DFT results

| crystal | symmetry | method | harmonic mean of the directional hole effective masses [mₑ] |
|---|---|---|---|
| ordered W0.75Mo0.25Se2 | Pmm2 | DFT-PBEsol | 0.844 |